Simulation summary

When the (151) face of YPbSnGe (yttrium lead tin germanide) [Cmcm, no. 63] is calculated with r2SCAN, the E_surf is 0.6 J m⁻².
We ran r2SCAN on the (110) face of AlIrTa2O8 (aluminum iridium tantalum oxide) [P-421m, no. 113] and found that its E_surf is 1.3 J m⁻².